Al2NP [P-4m2]
functional: GGA-PBEsol
remark: doubtful: two programs disagree under PBEsol
ne − no: 0.096

SnTiSr₂O₆ [I4/m, No. 87]
functional: GGA-PBEsol
remark: doubtful
ne − no: 0.019

AgLa₂LiO₂Se₂ [P4̄m2, No. 115]
functional: r2SCAN+D3(BJ)-ATM
remark: doubtful
ne − no: -0.075

SrNaAs [F4̄3m, No. 216]
functional: GGA-PBEsol
ne − no: 0.000

LaRa₂SbO₆ [R3̄, No. 148]
functional: r²SCAN
ne − no: 0.000

AlZn₃ScO₆ [R3m, No. 160]
functional: GGA-PBEsol
ne − no: -0.040

InNaO₂ [P6₃/mmc, No. 194], with the lattice vectors of NaYO₂
functional: r²SCAN
remark: doubtful: two programs disagree under PBEsol
ne − no: -0.276

ordered SrBr₀.₅Cl₁.₅ [P4̄m2, No. 115]
functional: GGA-PBEsol
ne − no: 0.000

InCa₂O₃Cl [P4/nmm, No. 129]
functional: r²SCAN
remark: doubtful
ne − no: 0.015

Mo₂AlTlO₈ [P3̄m1, No. 164]
functional: GGA-PBEsol
remark: doubtful: two programs disagree under PBEsol
ne − no: -0.065

akimotoite (MgSiO3) [R-3]
functional: GGA-PBEsol
remark: doubtful: two programs disagree under PBEsol
ne − no: -0.032
observed: MgSiO3 (enstatite, Pbca): size of the birefringence 0.01 (at 589 nm)

B2 BaTe
functional: GGA-PBEsol
ne − no: 0.000

2H delafossite CuYO₂, +1.6% uniaxial strain parallel to [0001]
functional: r²SCAN
remark: doubtful: two programs disagree under PBEsol
ne − no: -0.143